First-principles data

According to r2SCAN-D4/SMD//B3LYP-D4, H₃O⁺-assisted cleavage of the Ge–Si bond by HF in water for the Ge(SiH₃)(OH)₂-SiH₃ cluster model of SiGe (associative route in 1 M pre-associated etchant with 3 extra explicit solvent waters) (remark: this method missed its lab check; ωB97M-V's barriers for Ge and SiGe are far above those from measured etch rates) has a Gibbs energy of activation at 25 °C taken as the largest increase from the reactants or any preceding minimum of 157.3 kJ/mol and a log10 of the pseudo-first-order Eyring rate constant per bond in s⁻¹ at 25 °C and 1 mol/L preassociated etchant of -14.8.
According to ωB97M-V/C-PCM//B3LYP-D4, Si–N bond cleavage by H2O, aided by H₂PO₄⁻(aq), in the Si(NH₂)₃-NH₂ cluster model of silicon nitride (plus 3 explicit H2O, etchant conc. 1 M, proceeding associatively on a path other than the lowest found) (remark: this method missed its lab check; ωB97M-V's Si-N barriers are far below those from measured etch rates) has a Gibbs energy of activation at 25 °C taken as the largest increase from the reactants or any preceding minimum of 45.0 kJ/mol.
According to ωB97M-V/SMD//B3LYP-D4, the H₃PO₄-aided breaking of the Si-Si bond by H2O under aqueous conditions in silicon modeled as the cluster Si(SiH₃)F₂-SiH₃ (extra explicit waters: 3, etchant: 1 M, mechanism: associative) (remark: this method missed its lab check) has a Gibbs energy of activation at 25 °C taken as the largest increase from the reactants or any preceding minimum of 85.2 kJ/mol, a log10 of the pseudo-first-order Eyring rate constant per bond in s⁻¹ at 25 °C and 1 mol/L etchant of -2.1 and a log10 k_Eyring (second order, per bond, k in L mol⁻¹ s⁻¹, dilute limit, 25 °C) of -2.1.
At the LC-ωPBE-D3(BJ)/SMD//B3LYP-D4 level, the aqueous cleavage of the B-O bond of B(OH)2-OSi(OH)3 (a cluster model of borosilicate glass) by water (helped by NH4⁺) (3 further explicit waters, etchant at 1 mol/L, associative path) (remark: this method missed its lab check) shows a Gibbs energy of activation at 25 °C taken as the largest increase from the reactants or any preceding minimum of 61.0 kJ/mol and a log10 of the pseudo-first-order Eyring rate constant per bond in s⁻¹ at 25 °C and 1 mol/L etchant of 2.1.